Calculations on the reaction Hf(NEtMe)4 → HfC12H32N4(H)* (in which the surface's O-H bond parts, with what it took from the surface in brackets; Hf(NEtMe)4 = tetrakis(ethylmethylamido)hafnium) on non-crystalline HfO2 with 6.7 surface OH groups per square nanometer (1.19 nm² cell) with HSE06-D3(BJ)//r2SCAN+rVV10 (remark: r2SCAN+rVV10 missed its lab check on barriers; one patch of a glass that a learned potential made) yield an ETS relative to the separated reactants of -1.75 eV.
With rev-vdW-DF2//r2SCAN+rVV10, we obtain for the reaction Hf(NMe2)4 → C8H23HfN4* + H* (by C-H scission, on the surface's metal atoms; Hf(NMe2)4 = tetrakis(dimethylamido)hafnium) at a full inhibitor layer of bis(dimethylamino)dimethylsilane (bound by SiMe2(NMe2)2 → SiC4H12N* + C2H6N*; 1.3 per nm²) on bare cubic TaN(100), distorted (1.54 nm² cell) (remark: not checked against measurements; its electronic state is in doubt; the ideal slab's distortion is peculiar to this cell) an ETS relative to the separated reactants of 0.65 eV, a transition-state energy relative to the adsorbed state of 1.38 eV and a ΔETS = ETS(with inhibitor) − ETS(without inhibitor), best site on each surface of 3.48 eV.
Calculations on the reaction O-H* + Ru(EtCp)2 → O-Ru(EtCp)* + EtCpH (Ru(EtCp)2 = bis(ethylcyclopentadienyl)ruthenium) at a full inhibitor layer of (tert-butyl)(dimethylamino)dimethylsilane (bound by SiMe2(tBu)(NMe2) + H* → SiC6H15* + C2H7N; 2.1 per nm²), less one molecule per cell, on non-crystalline SiO2 with 4.1 surface OH groups per square nanometer (1.45 nm² cell) with rev-vdW-DF2//r2SCAN+rVV10 (remark: not checked against measurements; a higher saddle may lie on the way; an unconfirmed saddle; one patch of a glass that a learned potential made; the slab has a lower form) yield an ETS relative to the separated reactants of 1.55 eV and a transition-state energy relative to the adsorbed state of 2.35 eV.
With r2SCAN+rVV10, we obtain for the reaction Ru(tmm)(CO)3 → C7H5O3Ru* + H* (by C-H scission; Ru(tmm)(CO)3 = tricarbonyl(trimethylenemethane)ruthenium) at a full inhibitor layer of 3-hexyne (bound by hexyne → C6H9* + ½ H2; 3.0 per nm²), less one molecule per cell, on clean platinum (111) surface (1.67 nm² cell) (remark: not checked against measurements) an ETS relative to the separated reactants of -0.21 eV, a transition-state energy relative to the adsorbed state of 0.47 eV, a ΔETS = ETS(with inhibitor) − ETS(without inhibitor), best site on each surface of 2.82 eV and a reaction energy with the products still adsorbed, referenced to the separated reactants of -0.54 eV.
Calculations on the reaction Ru(EtCp)2 → C14H17Ru* + H* (by C-H scission, with the H going to the surface's O; Ru(EtCp)2 = bis(ethylcyclopentadienyl)ruthenium) at a full inhibitor layer of butanethiol (bound by BuSH → C4H9S* + ½ H2; 5.7 per nm²), less one molecule per cell, on Ru(0001), with a quarter layer of O in hcp hollows (2×2) (1.76 nm² cell) with r2SCAN+rVV10 (remark: not checked against measurements; from a constrained structure, not a true saddle; the inhibitors move aside, over an unknown barrier; the reference layer relaxed to a lower form) yield an ETS relative to the separated reactants of 2.96 eV, a transition-state energy relative to the adsorbed state of 3.57 eV and a ΔETS = ETS(with inhibitor) − ETS(without inhibitor), best site on each surface of 3.77 eV.
Calculations on the reaction ZnEt2 → C4H9Zn* + H* (by C-H scission; ZnEt2 = diethylzinc) at a full inhibitor layer of butanethiol (bound by BuSH → C4H9S* + ½ H2; 5.9 per nm²), less one molecule per cell, on bare Mo(110) (1.54 nm² cell) with rev-vdW-DF2//r2SCAN+rVV10 (remark: not checked against measurements; other bonds change too; the top may be a constrained point on the way into the layer) yield an ETS relative to the separated reactants of -0.06 eV and a ΔETS = ETS(with inhibitor) − ETS(without inhibitor), best site on each surface of 1.35 eV.
With rev-vdW-DF2//r2SCAN+rVV10, we obtain for the reaction O-[C6H11]* + HfCl4 → O-HfCl3* + [C6H11]Cl at a full inhibitor layer of 3-hexyne (bound by hexyne + H* → C6H11*; 3.1 per nm²) on TiN(111) + 1 ML O (next-layer N sites) + 1/3 ML H (on O) (1.62 nm² cell) (remark: not checked against measurements; from a constrained structure, not a true saddle) an ETS relative to the separated reactants of 4.16 eV and a transition-state energy relative to the adsorbed state of 4.53 eV.
With r2SCAN+rVV10, we obtain for the reaction [C4H7O2]* + HfCp(NMe2)3 → NMe2* + [C4H7O2]Hf(C5H5)(NMe2)2* (HfCp(NMe2)3 = (cyclopentadienyl)tris(dimethylamido)hafnium) at a full inhibitor layer of butanoic acid (bound by nPrCOOH → C4H7O2* + ½ H2; 6.1 per nm²), less one molecule per cell, on bare Cu(111) (1.48 nm² cell) (remark: not checked against measurements; a structure isn't fully relaxed; a surface atom is drawn up, over an unknown barrier; from a constrained structure, not a true saddle) an ETS relative to the separated reactants of 3.14 eV and a transition-state energy relative to the adsorbed state of 3.75 eV.
Calculations on the reaction Hf(NMe2)4 → Hf(NMe2)3* + NMe2* (Hf(NMe2)4 = tetrakis(dimethylamido)hafnium) at a full inhibitor layer of butanethiol (bound by BuSH + OH* → C4H9S* + H2O; 5.5 per nm²) on (0001)-oriented wurtzite ZnO with a hydroxyl-terminated surface carrying 5.6 bridged OH groups/nm² (1.44 nm² cell) with HSE06-D3(BJ)//r2SCAN+rVV10 (remark: not checked against measurements; from a constrained structure, not a true saddle; the polar slab has an unscreened field) yield an ETS relative to the separated reactants of 9.46 eV, a transition-state energy relative to the adsorbed state of 10.02 eV and a ΔETS = ETS(with inhibitor) − ETS(without inhibitor), best site on each surface of 12.53 eV.
With rev-vdW-DF2//r2SCAN+rVV10, we obtain for the reaction N-H* + MoCl5 → N-MoCl4* + HCl at a full inhibitor layer of phenol (bound by phenol → C6H5O* + H*; 1.7 per nm²), less one molecule per cell, on amorphous Si3N4 with 4.3 NH2 and 4.3 NH per nm² (1.16 nm² cell) (remark: not checked against measurements; its edge-sharing tetrahedra may be unusually reactive; one patch of a glass that a learned potential made; the slab has a lower form) an ETS relative to the separated reactants of -0.81 eV, a ΔETS = ETS(with inhibitor) − ETS(without inhibitor), best site on each surface of 0.03 eV, a reaction energy with the products still adsorbed, referenced to the separated reactants of -1.09 eV and a ΔEr for non-interacting reactants going to non-interacting products of -0.82 eV.
Calculations on the reaction Zr(NMe2)4 → C8H23N4Zr* + H* (by C-H scission; Zr(NMe2)4 = tetrakis(dimethylamido)zirconium) at a full inhibitor layer of aniline (bound by aniline → C6H6N* + ½ H2; 2.7 per nm²) on bare W(110) (1.48 nm² cell) with optB88-vdW//r2SCAN+rVV10 (remark: not checked against measurements; an unconfirmed saddle) yield an ETS relative to the separated reactants of 0.09 eV, a transition-state energy relative to the adsorbed state of 1.26 eV and a ΔETS = ETS(with inhibitor) − ETS(without inhibitor), best site on each surface of 3.18 eV.
Calculations on the reaction [C5H5N]* + Ru(tmm)(CO)3 → [C5H5N]Ru(tmm)(CO)2* + CO (Ru(tmm)(CO)3 = tricarbonyl(trimethylenemethane)ruthenium) at a full inhibitor layer of pyridine (bound by pyridine → C5H4N* + H*; 2.0 per nm²), less one molecule per cell, on a-MoO3 surface (4.1 OH nm⁻²) representing the native oxide of molybdenum (1.46 nm² cell) with r2SCAN+rVV10 (remark: not checked against measurements; a structure isn't fully relaxed; from a constrained structure, not a true saddle; one patch of a glass that a learned potential made) yield an ETS relative to the separated reactants of 1.74 eV and a transition-state energy relative to the adsorbed state of 2.54 eV.
With r2SCAN+rVV10, we obtain for the reaction O-H* + MoCl5 → O-MoCl4* + HCl at a full inhibitor layer of FC6H4NH2 (bound by FC6H4NH2 + OH* → C6H5NF* + H2O; 3.6 per nm²) on non-crystalline Al2O3 with 7.2 surface OH groups per square nanometer (1.11 nm² cell) (remark: not checked against measurements; from a constrained structure, not a true saddle; one patch of a glass that a learned potential made; the slab has a lower form) an ETS relative to the separated reactants of 0.82 eV and a ΔETS = ETS(with inhibitor) − ETS(without inhibitor), best site on each surface of 2.14 eV.
With rev-vdW-DF2//r2SCAN+rVV10, we obtain for the reaction MoCl5 → MoCl4* + Cl* at a full inhibitor layer of ethanol (bound by EtOH → C2H5O* + H*; 5.1 per nm²), less one molecule per cell, on clean C54-TiSi2(001) (1.57 nm² cell) (remark: not checked against measurements; the inhibitors move aside, over an unknown barrier; the slab has a lower form; the top may be a constrained point on the way into the layer) an ETS relative to the separated reactants of -0.75 eV and a ΔETS = ETS(with inhibitor) − ETS(without inhibitor), best site on each surface of 6.05 eV.
With rev-vdW-DF2//r2SCAN+rVV10, we obtain for the reaction Ru(acac)2(CO)2 → Ru(acac)(CO)2* + acac* (Ru(acac)2(CO)2 = bis(acetylacetonato)dicarbonylruthenium) on non-crystalline TiO2 with 4.1 surface OH groups per square nanometer (1.46 nm² cell) (remark: r2SCAN+rVV10 missed its lab check on barriers; one patch of a glass that a learned potential made; the saddle may be that of another motion) an ETS relative to the separated reactants of -0.30 eV and a largest Ea from a path minimum of 0.87 eV.
With optB88-vdW//r2SCAN+rVV10, we obtain for the reaction HfCl4 → HfCl3* + Cl* at a full inhibitor layer of aniline (bound by aniline → C6H6N* + ½ H2; 2.4 per nm²) on clean tantalum (110) surface (1.23 nm² cell) (remark: not checked against measurements; an unconfirmed saddle) an ETS relative to the separated reactants of -0.25 eV, a transition-state energy relative to the adsorbed state of 0.66 eV and a ΔETS = ETS(with inhibitor) − ETS(without inhibitor), best site on each surface of 2.50 eV.
With optB88-vdW//r2SCAN+rVV10, we obtain for the reaction C4H7O* + H2O → butanal + OH* at a full inhibitor layer of butanal (bound by butanal → C4H7O* + ½ H2; 6.1 per nm²) on clean cobalt (0001) surface (1.47 nm² cell) (remark: r2SCAN+rVV10 missed its lab check on layers' densities and losses; a higher saddle may lie on the way) an ETS relative to the separated reactants of 1.34 eV and a largest Ea from a path minimum of 0.79 eV.
Calculations on the reaction [C6H6N]* + Ru(tmm)(CO)3 → [C6H6N]Ru(tmm)(CO)2* + CO (Ru(tmm)(CO)3 = tricarbonyl(trimethylenemethane)ruthenium) at a full inhibitor layer of aniline (bound by aniline + OH* → C6H6N* + H2O; 3.6 per nm²) on wz-CoO(0001) with 5.7 bridging OH nm⁻², as a model of the native oxide on cobalt (1.40 nm² cell) with HSE06-D3(BJ)//r2SCAN+rVV10 (remark: not checked against measurements; from a constrained structure, not a true saddle) yield an ETS relative to the separated reactants of 3.54 eV and a transition-state energy relative to the adsorbed state of 4.22 eV.
With r2SCAN+rVV10, we obtain for the reaction Ru(EtCp)2 → C14H17Ru* + H* (by C-H scission; Ru(EtCp)2 = bis(ethylcyclopentadienyl)ruthenium) at a full inhibitor layer of acetic acid (bound by AcOH + OH* → C2H3O2* + H2O; 3.8 per nm²) on disordered RuO2 adlayer on Ru(0001) with surface OH coverage of 3.8 per nm² (model of native RuOx on Ru) (1.57 nm² cell) (remark: not checked against measurements; an unconfirmed saddle; one patch of a glass that a learned potential made) an ETS relative to the separated reactants of 0.69 eV, a transition-state energy relative to the adsorbed state of 1.88 eV and a ΔETS = ETS(with inhibitor) − ETS(without inhibitor), best site on each surface of 1.11 eV.
With optB88-vdW//r2SCAN+rVV10, we obtain for the reaction Ge-H* + MoOCl4 → Ge-MoOCl3* + HCl on Si0.5Ge0.5(100)-(2×1), with one H on each dimer atom (1.22 nm² cell) (remark: r2SCAN+rVV10 missed its lab check on barriers; one random arrangement of the alloy) an ETS relative to the separated reactants of -0.12 eV.